Computed values

amorphous indium gallium oxide with an atomic In:Ga ratio of 3:1, In atom (bonded to 6 O; 3.05 Å from the defect) at interstitial H (charge +1; as a hydroxyl; nearest metals Ga at 2.3 Å, In at 2.6 Å, In at 2.8 Å, In at 3.0 Å and In at 3.0 Å) by DFT-r2SCAN (remark: such values missed their lab check, which had only other elements; a learned potential made the glass) => C_Q(¹¹⁵In) -378 MHz, asymmetry parameter η of the electric field gradient tensor 0.11
amorphous indium gallium oxide with an atomic In:Ga ratio of 1:1, In atom (bonded to 5 O at 2.04 to 2.21 Å), sample 1, generated by quenching, no defect introduced by DFT-r2SCAN (remark: such values missed their lab check, which had only other elements; a learned potential made the glass) => C_Q(¹¹⁵In) -150 MHz, asymmetry parameter η of the electric field gradient tensor 0.52